thermal ALD of Pt on Pt(111) from Pt(CH3)3Cp, then O2, then CH3OH, doses: 10 Pa for 2 s then 100 Pa for 10 s then 100 Pa for 10 s, with 5 s purges; a mean-field microkinetic model on rev-vdW-DF2 (worse than guessing on published processes) (remark: this model missed its lab check; depends on steps whose barriers are unknown; the precursor already loosens a ligand as it lands; the model has no sink for the precursor's carbon, so any that stays limits growth; self-limited growth); net Pt atom uptake per ALD cycle at 300 °C: 2.1 atoms/nm²; net Pt atom uptake per ALD cycle at 400 °C: 2.0 atoms/nm²